r2SCAN gives Pb-doped tetragonal (P42/nmc) HfO2 with Pb on 3.12% of cation sites and compensating vacancies on 1.56% of O sites (fully relaxed Hf31PbO63 supercell, one special quasi-random structure) (remark: not checked against measurements; the tetragonal cell is distorted, and is tetragonal only on average) a minimum pseudocubic lattice parameter of 5.090 Å, a middle pseudocubic lattice parameter of 5.100 Å and a largest of the three pseudocubic cell lengths of 5.173 Å. r2SCAN+rVV10 gives Ti-substituted ZrO2 (monoclinic, P21/c) with a Ti cation fraction of 12.5% (ε_xx = ε_yy = 0% referred to the polar phase's (001) plane, this phase's own lowest-energy orientation, one SQS realization, Zr28Ti4O64) (remark: not checked against measurements) a minimum pseudocubic lattice parameter of 5.017 Å, a middle pseudocubic lattice parameter of 5.234 Å and a largest of the three pseudocubic cell lengths of 5.260 Å. r2SCAN predicts that monoclinic (P21/c) Hf0.5Zr0.5O2 with V on 6.25% of cation sites and N on 3.12% of anion sites (fully relaxed Hf15Zr15V2O62N2 supercell, one special quasi-random structure) (remark: not checked against measurements) has a minimum pseudocubic lattice parameter of 5.131 Å, a middle pseudocubic lattice parameter of 5.171 Å and a largest of the three pseudocubic cell lengths of 5.315 Å. r2SCAN predicts that Be-doped tetragonal (P42/nmc) HfO2 with Be on 3.12% of cation sites and compensating vacancies on 1.56% of O sites (ε_xx = ε_yy = +2% referred to the polar phase's (111) plane, this phase's own lowest-energy orientation, one SQS realization, Hf31BeO63) (remark: not checked against measurements; the tetragonal cell is distorted, and is tetragonal only on average) has a minimum pseudocubic lattice parameter of 5.066 Å, a middle pseudocubic lattice parameter of 5.120 Å and a largest of the three pseudocubic cell lengths of 5.200 Å. r2SCAN+rVV10 gives O-deficient, Al-doped monoclinic HfO2 (P21/c), 6.25% of cation sites holding Al and 1.56% of O sites empty for charge neutrality (ε_xx = ε_yy = +2% referred to the polar phase's (001) plane, this phase's own lowest-energy orientation, one SQS realization, Hf30Al2O63) (remark: not checked against measurements) a minimum pseudocubic lattice parameter of 5.098 Å, a middle pseudocubic lattice parameter of 5.100 Å and a largest of the three pseudocubic cell lengths of 5.327 Å. r2SCAN+rVV10 predicts that tetragonal (P42/nmc) HfO2 doped with 6.25 at.% C (cation basis) (fully relaxed Hf30C2O64 supercell, one special quasi-random structure) (remark: not checked against measurements; the tetragonal cell is distorted, and is tetragonal only on average) has a minimum pseudocubic lattice parameter of 5.043 Å, a middle pseudocubic lattice parameter of 5.080 Å and a largest of the three pseudocubic cell lengths of 5.182 Å. r2SCAN gives O-deficient, Y-doped monoclinic Hf0.5Zr0.5O2 (P21/c), 6.25% of cation sites holding Y and 1.56% of O sites empty for charge neutrality (fully relaxed Hf15Zr15Y2O63 supercell, one special quasi-random structure) a minimum pseudocubic lattice parameter of 5.168 Å, a middle pseudocubic lattice parameter of 5.209 Å and a largest of the three pseudocubic cell lengths of 5.336 Å. r2SCAN predicts that polar orthorhombic (Pca21) HfO2 (clamped to the polar phase's (011) plane at -2% biaxial strain, in its own lowest orientation) (remark: not checked against measurements) has a minimum pseudocubic lattice parameter of 5.034 Å, a middle pseudocubic lattice parameter of 5.047 Å and a largest of the three pseudocubic cell lengths of 5.142 Å. r2SCAN+rVV10 predicts that HfO2 in the antipolar Pbca structure, dual-substituted on the cation sublattice with 6.25% Al and 6.25% Ta (fully relaxed Hf28Al2Ta2O64 supercell, one special quasi-random structure) (remark: not checked against measurements) has a minimum pseudocubic lattice parameter of 4.959 Å, a middle pseudocubic lattice parameter of 5.024 Å and a largest of the three pseudocubic cell lengths of 5.189 Å. r2SCAN+rVV10 predicts that Ca-doped tetragonal (P42/nmc) ZrO2 with Ca on 6.25% of cation sites and compensating vacancies on 3.12% of O sites (ε_xx = ε_yy = -2% referred to the polar phase's (111) plane, this phase's own lowest-energy orientation, one SQS realization, Zr30Ca2O62) (remark: not checked against measurements; the tetragonal cell is distorted, and is tetragonal only on average) has a minimum pseudocubic lattice parameter of 5.103 Å, a middle pseudocubic lattice parameter of 5.117 Å and a largest of the three pseudocubic cell lengths of 5.140 Å. r2SCAN predicts that antipolar Pbca ZrO2 co-doped with 6.25% Y and 3.12% Ge on the cation sublattice and charge-compensated by 1.56% vacancies on the O sublattice (fully relaxed Zr29Y2GeO63 supercell, one special quasi-random structure) (remark: not checked against measurements) has a minimum pseudocubic lattice parameter of 5.067 Å, a middle pseudocubic lattice parameter of 5.097 Å and a largest of the three pseudocubic cell lengths of 5.273 Å. r2SCAN+rVV10 gives Ti-substituted HfO2 (monoclinic, P21/c) with a Ti cation fraction of 6.25% (ε_xx = ε_yy = 0% referred to the polar phase's (001) plane, this phase's own lowest-energy orientation, one SQS realization, Hf30Ti2O64) (remark: not checked against measurements) a minimum pseudocubic lattice parameter of 4.999 Å, a middle pseudocubic lattice parameter of 5.222 Å and a largest of the three pseudocubic cell lengths of 5.228 Å. r2SCAN gives O-deficient, Mg-doped monoclinic ZrO2 (P21/c), 6.25% of cation sites holding Mg and 3.12% of O sites empty for charge neutrality (ε_xx = ε_yy = +2% referred to the polar phase's (111) plane, this phase's own lowest-energy orientation, one SQS realization, Zr30Mg2O62) (remark: not checked against measurements) a minimum pseudocubic lattice parameter of 4.998 Å, a middle pseudocubic lattice parameter of 5.172 Å and a largest of the three pseudocubic cell lengths of 5.319 Å. LDA gives ZrO2 in the antipolar Pbca structure, dual-substituted on the cation sublattice with 6.25% In and 6.25% Ta (fully relaxed Zr28In2Ta2O64 supercell, one special quasi-random structure) (remark: not checked against measurements) a minimum pseudocubic lattice parameter of 4.981 Å, a middle pseudocubic lattice parameter of 5.028 Å and a largest of the three pseudocubic cell lengths of 5.204 Å. r2SCAN+rVV10 gives vacancy-compensated Ba-doped Pca2₁ HfO2, Ba on 3.12% of cation sites and vacancies on 1.56% of O sites (ε_xx = ε_yy = 0% referred to the polar phase's (111) plane, this phase's own lowest-energy orientation, one SQS realization, Hf31BaO63) (remark: not checked against measurements) a minimum pseudocubic lattice parameter of 5.020 Å, a middle pseudocubic lattice parameter of 5.066 Å and a largest of the three pseudocubic cell lengths of 5.253 Å. r2SCAN+rVV10 predicts that Ca:HfO2, monoclinic P21/c, with Ca on 3.12% of cation sites, compensating V_O on 1.56% and uncompensated V_O on 1.56% of O sites (fully relaxed Hf31CaO62 supercell, one special quasi-random structure) (remark: not checked against measurements) has a minimum pseudocubic lattice parameter of 5.099 Å, a middle pseudocubic lattice parameter of 5.184 Å and a largest of the three pseudocubic cell lengths of 5.268 Å. PBEsol gives polar orthorhombic (Pca21) HfO2 with uncompensated vacancies on 1.56% of the O sites (clamped to the polar phase's (001) plane at +2% biaxial strain, in its own lowest orientation, Hf32O63 cell) (remark: not checked against measurements) a minimum pseudocubic lattice parameter of 4.952 Å, a middle pseudocubic lattice parameter of 5.117 Å and a largest of the three pseudocubic cell lengths of 5.331 Å. r2SCAN predicts that t-phase (P42/nmc) HfO2 with Zr dopants on 50% of cation sites filling adjacent cation planes in turn, planes normal to b in the polar phase (Hf16Zr16O64 supercell, cell shape and volume relaxed to zero stress) has a minimum pseudocubic lattice parameter of 5.075 Å, a middle pseudocubic lattice parameter of 5.075 Å and a largest of the three pseudocubic cell lengths of 5.213 Å. LDA gives tetragonal (P42/nmc) HfO2 doped with 6.25 at.% Si (cation basis) (ε_xx = ε_yy = -3% referred to the polar phase's (111) plane, this phase's own lowest-energy orientation, one SQS realization, Hf30Si2O64) (remark: not checked against measurements; the tetragonal cell is distorted, and is tetragonal only on average) a minimum pseudocubic lattice parameter of 4.984 Å, a middle pseudocubic lattice parameter of 5.034 Å and a largest of the three pseudocubic cell lengths of 5.155 Å. r2SCAN+rVV10 gives O-deficient, Mg-doped monoclinic Hf0.5Zr0.5O2 (P21/c), 3.12% of cation sites holding Mg and 1.56% of O sites empty for charge neutrality (ε_xx = ε_yy = +2% referred to the polar phase's (111) plane, this phase's own lowest-energy orientation, one SQS realization, Zr16Hf15MgO63) (remark: not checked against measurements) a minimum pseudocubic lattice parameter of 4.960 Å, a middle pseudocubic lattice parameter of 5.111 Å and a largest of the three pseudocubic cell lengths of 5.318 Å. r2SCAN+rVV10 predicts that O-deficient, Sr-doped monoclinic HfO2 (P21/c), 3.12% of cation sites holding Sr and 1.56% of O sites empty for charge neutrality (ε_xx = ε_yy = +1% referred to the polar phase's (111) plane, this phase's own lowest-energy orientation, one SQS realization, Hf31SrO63) (remark: not checked against measurements) has a minimum pseudocubic lattice parameter of 4.923 Å, a middle pseudocubic lattice parameter of 5.086 Å and a largest of the three pseudocubic cell lengths of 5.286 Å. HSE06 gives tetragonal (P42/nmc) HfO2 with Lu on 6.25% of the cation sites and Nb on 6.25% of the cation sites (stress-free, one quasi-random Hf28Lu2Nb2O64 cell) (remark: not checked against measurements; the tetragonal cell is distorted, and is tetragonal only on average) a minimum pseudocubic lattice parameter of 5.075 Å, a middle pseudocubic lattice parameter of 5.086 Å and a largest of the three pseudocubic cell lengths of 5.197 Å. r2SCAN+rVV10 gives tetragonal (P42/nmc) HfO2 doped with 6.25 at.% Sn (cation basis) (ε_xx = ε_yy = +2% referred to the polar phase's (111) plane, this phase's own lowest-energy orientation, one SQS realization, Hf30Sn2O64) (remark: not checked against measurements; the tetragonal cell is distorted, and is tetragonal only on average) a minimum pseudocubic lattice parameter of 5.079 Å, a middle pseudocubic lattice parameter of 5.082 Å and a largest of the three pseudocubic cell lengths of 5.214 Å. LDA predicts that Gd-doped tetragonal (P42/nmc) HfO2 with Gd on 6.25% of cation sites and compensating vacancies on 1.56% of O sites (ε_xx = ε_yy = -1% referred to the polar phase's (001) plane, this phase's own lowest-energy orientation, one SQS realization, Hf30Gd2O63) (remark: not checked against measurements) has a minimum pseudocubic lattice parameter of 4.946 Å, a middle pseudocubic lattice parameter of 5.047 Å and a largest of the three pseudocubic cell lengths of 5.147 Å. r2SCAN+rVV10 gives Hf0.5Zr0.5O2 in the tetragonal P42/nmc phase (ε_xx = ε_yy = -3% referred to the polar phase's (111) plane, this phase's own lowest-energy orientation, one SQS realization, Hf16Zr16O64) (remark: not checked against measurements; the tetragonal cell is distorted, and is tetragonal only on average) a minimum pseudocubic lattice parameter of 5.121 Å, a middle pseudocubic lattice parameter of 5.139 Å and a largest of the three pseudocubic cell lengths of 5.355 Å. HSE06 predicts that O-deficient, Er-doped monoclinic ZrO2 (P21/c), 18.8% of cation sites holding Er and 4.69% of O sites empty for charge neutrality (fully relaxed Zr26Er6O61 supercell, one special quasi-random structure) (remark: not checked against measurements) has a minimum pseudocubic lattice parameter of 5.213 Å, a middle pseudocubic lattice parameter of 5.225 Å and a largest of the three pseudocubic cell lengths of 5.353 Å. r2SCAN+rVV10 gives t-HfO2 (space group P42/nmc) with 6.25% Y on cation sites, 1.56% compensating V_O and 1.56% uncompensated V_O, each per O site (fully relaxed Hf30Y2O62 supercell, one special quasi-random structure) (remark: not checked against measurements; the tetragonal cell is distorted, and is tetragonal only on average; the atoms moved further after the cell was relaxed, which leaves some stress) a minimum pseudocubic lattice parameter of 5.063 Å, a middle pseudocubic lattice parameter of 5.073 Å and a largest of the three pseudocubic cell lengths of 5.156 Å. LDA predicts that tetragonal (P42/nmc) Hf0.5Zr0.5O2 doped with 12.5 at.% Ce (cation basis) (ε_xx = ε_yy = -2% referred to the polar phase's (001) plane, this phase's own lowest-energy orientation, one SQS realization, Hf14Zr14Ce4O64) (remark: not checked against measurements) has a minimum pseudocubic lattice parameter of 4.949 Å, a middle pseudocubic lattice parameter of 5.125 Å and a largest of the three pseudocubic cell lengths of 5.151 Å. HSE06 gives tetragonal (P42/nmc) ZrO2 with Ge on 12.5% of the cation sites (stress-free, one quasi-random Zr28Ge4O64 cell) (remark: not checked against measurements; the tetragonal cell is distorted, and is tetragonal only on average) a minimum pseudocubic lattice parameter of 5.043 Å, a middle pseudocubic lattice parameter of 5.046 Å and a largest of the three pseudocubic cell lengths of 5.255 Å. PBEsol gives vacancy-compensated Ca-doped ZrO2 in the antipolar Pbca structure, 3.12% Ca on cation sites, 1.56% V_O on O sites (ε_xx = ε_yy = +3% referred to the polar phase's (111) plane, this phase's own lowest-energy orientation, one SQS realization, Zr31CaO63) (remark: not checked against measurements) a minimum pseudocubic lattice parameter of 5.110 Å, a middle pseudocubic lattice parameter of 5.143 Å and a largest of the three pseudocubic cell lengths of 5.321 Å. LDA predicts that monoclinic (P21/c) Hf0.5Zr0.5O2 with Sc on 6.25% of the cation sites, compensating vacancies on 1.56% of the O sites and uncompensated vacancies on 1.56% of the O sites (stress-free, one quasi-random Hf15Zr15Sc2O62 cell) (remark: not checked against measurements) has a minimum pseudocubic lattice parameter of 5.071 Å, a middle pseudocubic lattice parameter of 5.148 Å and a largest of the three pseudocubic cell lengths of 5.226 Å. LDA predicts that O-deficient, Mg-doped monoclinic HfO2 (P21/c), 6.25% of cation sites holding Mg and 3.12% of O sites empty for charge neutrality (ε_xx = ε_yy = +2% referred to the polar phase's (111) plane, this phase's own lowest-energy orientation, one SQS realization, Hf30Mg2O62) (remark: not checked against measurements) has a minimum pseudocubic lattice parameter of 4.895 Å, a middle pseudocubic lattice parameter of 5.061 Å and a largest of the three pseudocubic cell lengths of 5.237 Å.